DFT results

Crystal; Space group; Case; Functional; Result
Mg4CdSe5; Cmc21; temperature: 300; Boltzmann equation in r2SCAN; "average lattice thermal conductivity at 300 K from the Boltzmann transport equation with r2SCAN 6.17 W/(m·K); lowest directional κL at 300 K (r2SCAN, phonon BTE) 4.89 W/(m·K); κph anisotropy ratio (max/min, 300 K, r2SCAN-BTE) 1.62; mean relative phonon linewidth at 300 K (BTE, r2SCAN) 0.93 %; fraction of the phonon thermal conductivity carried by interband tunneling at 300 K (r2SCAN BTE) 2.91 %"
BaMg2Ga2N4; P4/m; temperature: 300, grain: 20; Boltzmann equation in r2SCAN; "average lattice thermal conductivity at 300 K from the Boltzmann transport equation with r2SCAN 7.82 W/(m·K); lowest directional κL at 300 K (r2SCAN, phonon BTE) 5.57 W/(m·K); κph anisotropy ratio (max/min, 300 K, r2SCAN-BTE) 2.21; mean relative phonon linewidth at 300 K (BTE, r2SCAN) 1.37 %; fraction of the phonon thermal conductivity carried by interband tunneling at 300 K (r2SCAN BTE) 3.63 %; r2SCAN orientationally averaged lattice thermal conductivity κ_lat for 20 nm grains at 300 K 3.07 W/(m·K)"
RbCuHfSe3 (rubidium copper hafnium selenide); Cmcm, no. 63; temperature: 300; Boltzmann equation in r2SCAN; "average lattice thermal conductivity at 300 K from the Boltzmann transport equation with r2SCAN 1.57 W/(m·K); lowest directional κL at 300 K (r2SCAN, phonon BTE) 0.52 W/(m·K); κph anisotropy ratio (max/min, 300 K, r2SCAN-BTE) 4.44; mean relative phonon linewidth at 300 K (r2SCAN) 3.9 %; r2SCAN coherence fraction κC/(κP + κC) at 300 K 10.49 %"
InNb3O9 (indium niobium oxide); Cc, no. 9; temperature: 300; Boltzmann equation in r2SCAN; "average lattice thermal conductivity at 300 K from the Boltzmann transport equation with r2SCAN 4.11 W/(m·K); r2SCAN phonon thermal conductivity κph in the direction of poorest heat conduction at 300 K 3.47 W/(m·K); κph anisotropy ratio (max/min, 300 K, r2SCAN-BTE) 1.35; mean relative phonon linewidth at 300 K (BTE, r2SCAN) 2.22 %; fraction of the phonon thermal conductivity carried by interband tunneling at 300 K (r2SCAN BTE) 13.82 %"